Calculated properties

The reaction O-[C3H9Si]* + HfCp2Cl2 → O-Hf(C5H5)2Cl* + [C3H9Si]Cl (HfCp2Cl2 = dichlorobis(cyclopentadienyl)hafnium) at a full inhibitor layer of (dimethylamino)trimethylsilane (bound by SiMe3(NMe2) + H* → SiC3H9* + C2H7N; 2.8 per nm²), less one molecule per cell, on amorphous SiO2 surface with an OH density of 4.1 nm⁻² (1.45 nm² supercell) was studied in optB88-vdW//r2SCAN+rVV10 (remark: not checked against measurements; a higher saddle may lie on the way; one patch of a glass that a learned potential made; the slab has a lower form), where its TS energy relative to separated reactants equals 2.05 eV and its barrier height measured from the adsorbed state equals 3.16 eV.